Calculated properties

GGA-PBEsol run on Co2CuAl3 in C2/m (remark: doubtful: the cell and its end members may not have kept one structure) finished: enthalpy of mixing ΔH_mix from the Pm3̄m end members CoAl and CuAl = -2.564 meV/atom